Simulation summary

Ni₂InBi in Immm, no. 71 was studied in PBE, where its formation energy equals 0.17 eV per atom. Within PBEsol, Mo5Cr2 in Fmmm is found to have a volume of 14.3 Å³ per atom. Measurements on Co (P63/mmc) find a transverse speed of sound of 3000 m/s and a Debye temperature of 445 K (calorimetric, low-temperature limit). alpha-Co in P6₃/mmc, no. 194 was studied in LDA, where its transverse speed of sound in a polycrystal equals 3.626 km/s and its elastic Debye temperature equals 557.2 K. Within PBE, W₂MoSi₆ in C222, no. 21 (+0.8% biaxial strain in the (001) plane) is found to have a lattice constant a of 4.649 Å, a lattice constant b of 8.062 Å, a lattice constant c of 6.599 Å, a density of 8.488 g/cm³, a mean distance to the nearest neighbour of 2.568 Å and a shortest distance from W to its first shell of neighbours of 2.585 Å. Na3ClI2 in P-3m1 (+3% biaxial strain in the (0001) plane) was studied in PBE, where its volume equals 31.6 Å³ per atom. ZrTi₃Si₄ in Pm, no. 6 was studied in PBEsol, where its density of states within about 0.2 eV of the Fermi level equals 0.312 states/eV per atom. Within SevenNet-0 (machine-learned potential), MgZrO₃ in C2/m, no. 12 is found to have a formation energy of -2.91 eV per atom. WMo2ReS8 in Imm2 was studied in PET-OMAD-S (machine-learned potential) (remark: doubtful: it includes the strain energy of another functional's geometry), where its formation energy equals -0.82 eV per atom. Within PET-MAD-S 1.6+D3(BJ) (machine-learned potential), TiSi₂O₆ in C222, no. 21 (-2.4% biaxial strain in the (100) plane) is found to have an energy relative to the unstrained cell of 8.218 meV/atom and a mean in-plane stress, positive in tension of -3.480 GPa. Ir₂Pt₂GeSi₃ in Pm, no. 6 was studied in rSCAN (remark: doubtful: it includes the strain energy of another functional's geometry), where its formation energy equals -0.68 eV per atom. As2Sb2SeTe5 in Pm (-1% biaxial strain in the (001) plane) was studied in PBE+D3(BJ), where its lattice constant a equals 7.051 Å, its lattice constant b equals 4.077 Å, its lattice constant c equals 10.06 Å, its density equals 6.549 g/cm³, its mean distance to the nearest neighbour equals 2.848 Å and its shortest distance from As to its first shell of neighbours equals 2.602 Å. In₃AlP₂As₂ in Pmm2, no. 25 was studied in PET-OMAD-S (machine-learned potential), where its formation energy equals -0.26 eV per atom. When unstrained MgO (rock salt, Fm-3m) is measured, the band gap is 7.7 eV. h-MgO in P63/mmc (+0.75% uniaxial strain along [0001]) was studied in LDA, where its computed band gap equals 3.46 eV. Eu₅Ir₃Pb₂ in I2₁3, no. 199 was studied in PBE+U, where its computed gap between filled and empty bands at the mesh's k-points, which can be wider than the band gap (0 if under 0.1 eV) equals 0.00 eV. Experiment gives unstrained BN (hexagonal (h-BN), P63/mmc) a band gap of 5.8 eV (reflection). w-BN in P6₃mc, no. 186 (+0.75% biaxial strain in the (0001) plane) was studied in GW (G0W0@PBE), where its computed band gap equals 6.81 eV. Within PBE, Ti2Mo2C3 in R3m (-1% biaxial strain in the (0001) plane) is found to have a density of states within about 0.2 eV of the Fermi level of 0.517 states/eV per atom, an energy relative to the unstrained cell of 3.685 meV/atom and a mean in-plane stress, positive in tension of -5.387 GPa. Ti₂Ta₂Co₅Ni in P4mm, no. 99 (+2% uniaxial strain along [001], other dimensions held) was studied in PBEsol, where its magnetic moment equals 0.39 μB per atom. Within RPBE, InLiO in P4/mmm, no. 123 is found to have a formation energy of -1.06 eV per atom. Within PBE, Pb₂SnS₃ in P3̄m1, no. 164 is found to have a volume of 26.4 Å³ per atom. Within PBE+D3(BJ), In6Te3Se2S in Cm (+3.38% shear strain between [010] and [001]) is found to have an energy relative to the unstrained cell of 0.984 meV/atom and a shear stress of 0.293 GPa. Mg₂ZnO₃ in C2/m, no. 12 was studied in PBEsol, where its energy relative to the C2/m order with 50% unlike pairs equals 4.611 meV/atom. Pb₂Zn₂Se₂TeS in P3m1, no. 156 was studied in optB88-vdW, where its hole mass (harmonic mean over directions) equals 0.549 m_e. In the lab, NiSi (Pnma) shows a density of 5.927 g/cm³ (X-ray). Within PBEsol, B20 NiSi is found to have a lattice constant a of 4.469 Å, a density of 6.459 g/cm³, a mean distance to the nearest neighbour of 2.342 Å, a shortest distance from Ni to its first shell of neighbours of 2.342 Å and a longest distance from Ni to its first shell of neighbours of 2.421 Å. Pd₂PtNiGe₂ in P6̄m2, no. 187 was studied in PET-OMat-S (machine-learned potential), where its formation energy equals -0.35 eV per atom. rhombohedral BiFeO3 in R3c (-2% uniaxial strain along [0001]) was studied in PBEsol, where its computed band gap equals 0.75 eV. PdNiSi in F4̄3m, no. 216 was studied in PET-OMat-S (machine-learned potential) (remark: without LO-TO splitting), where its highest zone-center phonon equals 280 cm⁻¹. Co₄GeSi₃ in R3, no. 146 (-2.4% biaxial strain in the (10-10) plane) was studied in GFN1-xTB (tight binding), where its volume equals 11.3 Å³ per atom. CuGaO2 in I4mm was studied in r2SCAN+D3(BJ)-ATM (remark: doubtful: it includes the strain energy of another functional's geometry), where its formation energy equals -0.94 eV per atom. Se in P3₁21, no. 152 (-2% biaxial strain in the (0001) plane) was studied in r2SCAN+D3(BJ) (remark: doubtful: it relaxed to a cell whose proportions differ from the given one's by over 8%), where its energy relative to the unstrained cell equals 2.033 meV/atom and its mean in-plane stress, positive in tension equals -0.453 GPa. Within PBE0, Zn₄Te₃Se in P4̄3m, no. 215 is found to have a computed band gap of 2.72 eV. Within HSE06@PBE, GaBNP in P6̄m2, no. 187 is found to have a computed band gap of 0.63 eV. CaCo₃Ge₄O₁₂ in C2, no. 5 was studied in PBE+U, where its largest spin moment on one atom equals 2.750 μB.